NW (Pm-3m), H bound to the N vacancy, H next to 4 W by DFT (r2SCAN) → minimum H-W distance 2.17 angstrom, distance from H to the nearest ideal N lattice site (vacant) 0.00 angstrom
(B, Y)-codoped w-AlN with B on 16.7% and Y on 16.7% of cation sites, stress-free, one quasi-random Al32B8Y8N48 cell by DFT (r2SCAN) (remark: not checked against measurements) → lattice parameter a 3.225 angstrom, cell parameter c 4.875 angstrom
the gas-phase dissociation MoF2 → MoF + F by r2SCAN-D4//ωB97X-D3(BJ) (remark: not checked against measurements) → bond cleavage energy at 0 K 5.25 eV
gaseous RuMeCl⁺, quartet, cation of: chloro(methyl)ruthenium by ωB97X-D3(BJ) → Hirshfeld charge on Ru 0.84 e, sum of Hirshfeld atomic charges over the CH3 ligand 0.13 e, Hirshfeld charge on Cl 0.02 e, Hirshfeld spin population on the Ru atom 2.63, Hirshfeld spin on the Me ligand -0.02, Hirshfeld spin population on the Cl atom 0.39
clean (10-10)-oriented GaN surface, surface Ga atom (bonded to 3 N, and to Br of the adsorbate; 0.1 Å above the adsorbate-free surface's top heavy atom) beside reacted HBr (split into Br (on Ga) and H (on N)), coverage 1.01 per nm² by r2SCAN+rVV10 (remark: other products may be lower) → shortest Ga-N bond distance 1.94 angstrom, longest Ga–N bond 1.95 angstrom, surface–adsorbate Ga–Br bond length 2.32 angstrom
three-coordinated Si dangling-bond site (all three neighbours O) near the interface of SiO2 on a Si(001) substrate, interface model 3, 3.6 Å into the amorphous SiO2 from interface 2, total charge 0, reaction: Si• + HCl → Si-Cl + H by RPBE (remark: one path at one site in one model; the released atom ends up bonded, not free; not checked against measurements) → relative energy of the initial state (zero: separated neutral dangling bond and HCl gas molecule) 0.16 eV, saddle-point energy relative to the neutral dangling bond and HCl at infinite separation 0.60 eV, reaction energy from isolated reactants to isolated products -0.04 eV
Ca2MgPd2 (Immm), r2SCAN structure, axes a < b < c by DFT (r2SCAN) → areal ballistic conductance for transport normal to the (001) plane 0.426 ×10¹⁵ S/m², areal ballistic conductance for transport normal to the (100) plane 0.531 ×10¹⁵ S/m², areal ballistic conductance for transport normal to the (010) plane 0.525 ×10¹⁵ S/m², areal ballistic conductance for transport normal to the (110) plane 0.549 ×10¹⁵ S/m², areal ballistic conductance for transport normal to the (101) plane 0.546 ×10¹⁵ S/m², areal ballistic conductance for transport normal to the (011) plane 0.517 ×10¹⁵ S/m²
gaseous AuBr2, name: gold dibromide by ωB97X-D3(BJ) → zero-point vibrational energy 0.040 eV
one Mn atom on free-standing graphene with a single C vacancy whose 3 rim atoms are replaced by N by r2SCAN+rVV10 (remark: not checked against measurements; assumes that the spin changes freely; leaving the opening costs more) → through-plane migration barrier across the sheet from the landing site 2.46 eV
Cu (Fm-3m), phosphorus in an interstitial position, under 1 bar each of PH3 and H2, if no compound forms by PBEsol on rescaled r2SCAN geometries (remark: not checked against measurements) → log10 of the phosphorus solubility (atoms per host atom) at 100 °C -29.0, log10 of the phosphorus solubility (atoms per host atom) at 400 °C -15.3, log10 of the phosphorus solubility (atoms per host atom) at 800 °C -8.8
gaseous AlBrI, name: bromoiodoaluminium by CCSD(T)//ωB97X-D3(BJ) (remark: not checked against measurements) → IE_v 8.14 eV, vertical electron affinity 1.99 eV, adiabatic electron affinity EA_ad 2.59 eV, vertical photodetachment energy of the anion 3.03 eV
surface reaction Al(CH3)3_ads → Al(CH3)2_ads + CH3_ads at the Al-terminated (001) surface of θ-CuAl2 by harmonic transition-state theory on r2SCAN+rVV10//rev-vdW-DF2 (remark: the same calculation in rev-vdW-DF2 missed its lab check on barriers) → log10 of the forward rate constant in s⁻¹ at 200 °C 10.4, log10 of the forward rate constant in s⁻¹ at 300 °C 10.6, log10 of the forward rate constant in s⁻¹ at 400 °C 10.7, log10 of the reverse rate coefficient in s⁻¹ per surface site at 300 °C, for unit coverages of the reacting species 10.3, log10 of the reaction probability per incident gas molecule at 300 °C 0.0
zincite (OZn), oxygen-site carbon, neutral, 2 unpaired electrons by DFT (r2SCAN) → C–Zn interatomic distance (2 closest Zn neighbours) 1.99 angstrom, C–Zn stretching force constant for the 2 nearest Zn neighbors 5.7 eV/Å², C–Zn distance (3rd to 4th nearest Zn atoms) 2.01 angstrom, k_stretch(C–Zn) for the 3rd–4th nearest Zn 4.9 eV/Å²
VF + O⁺ + 2e⁻ channel in the electron ionization of gas-phase VOF by PBE0-D3(BJ)//ωB97X-D3(BJ) (remark: not checked against measurements) → thermodynamic threshold (T = 0 K) 19.97 eV
HfO4Zr (Cmmm), zirconium-site bismuth, with the pure elements as reservoirs by r2SCAN with HSE06 band edges (remark: not checked against measurements) → ΔH_f (E_F = E_VBM + E_g/2) 7.95 eV, equilibrium charge state for a mid-gap Fermi level -1 e
aqueous conversion of [Ce(C3H2O4)(H2O)8]⁺ (tricapped trigonal prismatic, doublet, ligand bound by 1 carboxyl O) to [Ce(C3H2O4)(H2O)7]⁺ (square antiprismatic, doublet, ligand bound by 1 carboxyl O), balanced by liquid water; ligand, in any protonation state: malonate by LC-ωPBE-D3(BJ)/SMD//B3LYP-D4 with no outer waters (remark: not checked against measurements) → standard-state Gibbs free energy change (25 °C) -2.1 kJ mol⁻¹
gaseous AlH2(SiH3), name: dihydrido(silyl)aluminium by ωB97M-V//ωB97X-D3(BJ) → Al 3p weight in the excess-electron MO of the relaxed anion 73 %, Al 3s weight in the excess-electron MO of the relaxed anion 10 %, H 1s weight in the excess-electron MO of the relaxed anion 7 %, excess-electron orbital weight outside the occupied free-atom shells (relaxed anion) 5 %, r.m.s. radius of the attached electron's orbital in the geometry-optimised anion 2.2 angstrom
rearranged form of amorphous SiO2 with F, one impact of a neutral 15 eV Ar atom, incident along the normal, on a line that passes 0.56 Å from F 1.4 Å below the top and 0.92 Å from Si 2.3 Å below the top, slab at 0 K by r2SCAN molecular dynamics (remark: not checked against measurements; one trajectory, not a mean; a learned potential made the glass) → polar emission angle of reflected argon, measured from the target normal 36 degrees, scattering angle θ of reflected argon (from the direction of incidence) 144 degrees
Al-terminated RuAl(100) surface with one Al atom at 5.8 Å depth replaced by Zn by BEEF-vdW on rescaled rev-vdW-DF2 geometries (remark: the same calculation in rev-vdW-DF2 missed its lab check on pure metals) → substitutional formation energy E_form (Zn supplied by solid zinc, Al removed to solid aluminum) 1.73 eV
gaseous propene, C atom (bonded to 3 H and C), isolated molecule by r2SCAN ΔSCF on r2SCAN+rVV10 geometries → C 1s XPS binding energy on the vacuum scale with single-line experimental calibration 290.88 eV, ΔBE(C 1s) vs. gas-phase CH4 (reference C bonded to 4 H) 0.03 eV, C 1s initial-state shift vs. C bound to 4 H in CH4(g) 0.47 eV, final-state relaxation contribution to the C 1s chemical shift from carbon bonded to 4 hydrogen atoms in the free CH4 molecule -0.44 eV
gaseous Fe(Me-amd)2, Me-amd: N,N'-dimethylacetamidinato by ωB97M-V//PBE0-D3(BJ) (remark: a ground state's spin is unsure) → E(triplet) − E(quintet) 15.2 kJ mol⁻¹, energy of the broken-symmetry singlet relative to the quintet 73.2 kJ/mol
underdense amorphous InGaZnO4 of density 5.24 g/cm³, Ga atom (neighbours O at 1.83, 1.84 and 1.86 Å; nearest metal Ga at 3.06 Å; 1.82 Å from the defect) with the most spin in its sphere at an O vacancy (charge +1; the missing O was bonded to 2 In and 1 Ga; nearest metals Ga at 1.8 Å, In at 2.3 Å, In at 2.4 Å, Ga at 3.2 Å and In at 3.4 Å) by DFT (r2SCAN) (remark: a learned potential made the glass; this form is never the stable one in HSE06) → s-orbital spin population in the atom's PAW sphere 0.109 electrons, on-site p spin magnetisation within the PAW radius 0.103 electrons, l = 2 spin population in the atom's PAW augmentation sphere 0.008 electrons
Cl-loss channel forming CFI2⁻ in DEA to gaseous CFClI2 by PBE0-D3(BJ)//ωB97X-D3(BJ) (remark: not checked against measurements) → thermodynamic threshold (T = 0 K) 0.67 eV
reaction SiBr2CH3* → CH3* + SiBr2* on Si/Ti-terminated C54-TiSi2(131) (axes a < b < c) by rev-vdW-DF2 (remark: this method missed its lab check; only an estimate, as no saddle converged; a reactant or product has no intact minimum) → E_TS − E_IS, with the adsorbed reactant as initial state 1.48 eV
NiSi(010) (clean surface, Pnma indexing, b = shortest axis), Cl atom (bonded to Si of the surface; one of 2 alike) of reacted TaCl5 (split into Cl3Ta (on Ni and Si) and 2 × Cl (on Si)), coverage 0.89 per nm² by PBEsol ΔSCF on r2SCAN+rVV10 geometries (remark: not checked against measurements; the thin slab distorts; the surface is metastable, as it has a lower form; other products may be lower) → core-level shift (CLS) of Cl 2p3/2, after addition of the surface's pre-adsorption work function, with respect to the mean over the distinct Cl atoms bound to Ta in the free TaCl5 molecule -2.60 eV
BHCl2 on Ni(111) by rev-vdW-DF2 → ΔZPE of adsorption -0.01 eV, adsorbate net charge from Bader charge analysis -0.40 e, adsorption-induced work function change at a coverage of one adsorbate per 0.85 nm² -0.23 eV, top harmonic vibrational frequency of the adsorbed species 1825 1/cm
an isolated pair of neutral B and O atoms, lowest electronic state found, classical scattering by the repulsive part of the potential, by centre-of-mass energy by scalar-relativistic LDA (remark: not checked against measurements) → σ_MT(E = 100 eV) 1.11 Å², σ_MT(E = 300 eV) 0.555 Å², σ_MT(E = 1000 eV) 0.193 Å², σ_MT(E = 3000 eV) 0.0626 Å²
pristine Mo(110), reaction Hf(NMe2)4 → Hf(NMe2)3* + NMe2* (Hf(NMe2)4 = tetrakis(dimethylamido)hafnium) at a full inhibitor layer of pyridine (bound by pyridine → C5H4N* + ½ H2; 4.6 per nm²), less one molecule per cell,, 1.54 nm² cell by rev-vdW-DF2//r2SCAN+rVV10 (remark: not checked against measurements) → transition-state energy relative to the separated reactants 1.51 eV, activation barrier relative to the adsorbed state 2.05 eV, inhibitor-induced shift in transition-state energy (inhibited minus uninhibited surface, each at its best site) 4.25 eV, reaction energy from the separated reactants to the adsorbed products -0.04 eV
isolated neutral P–Br atom pair, lowest electronic state found, spin-unrestricted by scalar-relativistic r2SCAN → net number of unpaired electrons at 0.2 Å 0.00, net number of unpaired electrons at 0.25 Å 4, net number of unpaired electrons at 0.3 Å 4, net number of unpaired electrons at 0.35 Å 4, net number of unpaired electrons at 0.4 Å 4, net number of unpaired electrons at 0.45 Å 4
MoCl5 adsorbed on the Si-terminated (10-11) surface of hexagonal MoSi2 by r2SCAN+rVV10//rev-vdW-DF2 (remark: the same calculation in rev-vdW-DF2 missed its lab check; the surface itself rearranges) → binding energy to the surface (negative if bound) -3.48 eV, formation energy E_f with respect to solid molybdenum and gaseous HCl and H2 -4.25 eV
Si (Fd-3m), under a constant hydrostatic tension of 2 GPa, in tension along [100], other stresses relaxed, stress and strain counted from the hydrostatic state by DFT (r2SCAN) → shortest Si–Si bond length at peak stress among bonds present in the unstrained crystal 2.56 angstrom, largest separation of initially neighboring silicon atoms at the highest stress reached 2.56 angstrom
SiH2_ads → SiH_ads + H_ads on silicon-terminated NiSi2(111) by harmonic transition-state theory on optB88-vdW//rev-vdW-DF2 (remark: the same calculation in rev-vdW-DF2 missed its lab check on barriers) → log10 of the forward rate constant in s⁻¹ at 200 °C 9.2, log10 of the forward rate constant in s⁻¹ at 300 °C 9.9, log10 of the forward rate constant in s⁻¹ at 400 °C 10.3, log10 of the reverse rate coefficient in s⁻¹ per surface site at 300 °C, for unit coverages of the reacting species 8.6